Calculated properties

orthorhombic Ta₁₁W (Cmmm, no. 65), (001)-plane biaxial strain: +4.5% by EAM (force field) => volume 18 Å³/atom
trigonal Hf₂Pt₂S₃Se₅ (P3m1, no. 156), P = 2 GPa by rev-vdW-DF2 => volume 21 Å³/atom
rhombohedral CdGd₃O (R3̄m, no. 166), uniaxial strain ∥ [0001]: -3% by CHGNet 0.3.0 (machine-learned potential) => volume 24 Å³/atom
Cr4Fe2AlGa (Pmmn), -1% biaxial strain in the (010) plane by r²SCAN => volume 11 Å³/atom